Simulation summary

With r²SCAN, we obtain for CrV$_{2}$Si$_{6}$ (No. 21) a total magnetic moment per atom of 0.2 Bohr magnetons per atom. With r²SCAN, we obtain for GaZn$_{2}$Ir$_{2}$NiZr$_{3}$ (No. 38) a lightness (L*) of 79, an a* coordinate in CIELAB color space of -1, a CIE 1976 b* coordinate of 0.00 and a metric chroma C*$_{ab}$ of 1. With r²SCAN, we obtain for Ca2ZnSi3 (Imm2) an imaginary part of the interband dielectric function at 3 eV of 12 and an imaginary part of the interband dielectric function at 5 eV of 7.8. With r2SCAN+rVV10, we obtain for La$_{5}$AsS$_{5}$ (No. 12) a lightness (L*) of 49, an a* coordinate in CIELAB color space of -9, a CIE 1976 b* coordinate of -7 and a metric chroma C*$_{ab}$ of 11. With r²SCAN, we obtain for AuSrTeO$_{6}$ (No. 5) a CBM effective mass of 11.00 m₀. Calculations on PuTlGeO$_{5}$ (No. 2) with r²SCAN yield a Pu-projected spin moment magnitude from a calculation with spin-orbit coupling of 2.57 μ_B and a spin contribution to the total magnetic moment with SOC of 2.85 μB per formula unit. Calculations on PdAs$_{2}$F$_{8}$ (No. 12) with r2SCAN+rVV10 yield a C$_{44}$ of -0.1 GPa, a C$_{55}$ of 2.6 GPa, a C$_{66}$ of 12.3 GPa, a C$_{15}$ of 1.2 GPa, a C$_{25}$ of -1.8 GPa and a C$_{35}$ of 1.2 GPa. Calculations on AuBa$_{6}$I$_{3}$Br$_{2}$ (No. 12) with r2SCAN+rVV10 yield an average volume per atom of 40 Å³ per atom. With r2SCAN+U, we obtain for NbTi$_{15}$O$_{32}$ (No. 115) a calculated band-gap energy of 0.0 eV. With r2SCAN+rVV10, we obtain for C$_{10}$H$_{12}$O$_{3}$ (No. 4) an E$_{hull}$ of 178 meV per atom, an E$_{coh}$ of 4.83 eV per atom and a calculated density of 1.43 g/cm^3. Calculations on AlGaZnTe$_{4}$ (No. 82) with r2SCAN+rVV10 yield a per-atom electron population of the occupied Te(5s) states of 1.7, a DOS-weighted average of E − E$_{VBM}$ over occupied Te 5s states of -10.91 eV, a per-atom electron population of the occupied Te(5p) states of 4.5 and a DOS-weighted average of E − E$_{VBM}$ over occupied Te 5p states of -2.34 eV. With r2SCAN+rVV10, we obtain for C$_{14}$H$_{18}$O$_{6}$ (No. 2) a CBM effective mass of 4.60 m₀. With r²SCAN, we obtain for Na2AcPuO6 (P21/c) a NN Pu–O separation of 1.98 Å, a NN Na–O separation of 2.34 Å and a NN Ac–O separation of 2.43 Å. With r2SCAN with spin–orbit coupling, we obtain for AlTe (R-3m) a spin-splitting energy ΔE (VB) of 0.00 meV, a valence-band spin-splitting constant of 0.00 eV Å, a magnitude of the conduction-band spin splitting of 0.00 meV and a spin-splitting coefficient α$_{CB}$ of 0.00 eV Å. Calculations on NiLaPN (No. 129) with r²SCAN yield a N_5d(E$_{F}$) of La in states/(eV·La atom) of 0.31, a N_4f(E$_{F}$) of La in states/(eV·La atom) of 0.094, a N_3d(E$_{F}$) of Ni in states/(eV·Ni atom) of 0.52, a N_3p(E$_{F}$) of P in states/(eV·P atom) of 0.23 and a N_2p(E$_{F}$) of N in states/(eV·N atom) of 0.11. With r²SCAN, we obtain for Au$_{3}$Ag$_{4}$ (No. 12) a lightness (L*) of 93, an a* coordinate in CIELAB color space of -4, a CIE 1976 b* coordinate of 26 and a metric chroma C*$_{ab}$ of 26.